compound & space group & case & functional & remark & result \\
\hline
Hf2CSe & R3m & (11-20) surface, 10.1 Å film & r2SCAN+SOC & doubtful: it includes the strain energy of another functional's geometry & surface formation energy 2.1 J/m² \\
tetragonal ScCo4Sb2 (100) surface & P4_2/mnm & t_film = 3.6 Å & BEEF-vdW & - & electronic density of states near the Fermi level (within about 0.2 eV) 1.285 states/eV per atom; spin polarisation in the vicinity of the Fermi level -59.03 %; largest atomic spin magnetic moment 1.855 μ_B \\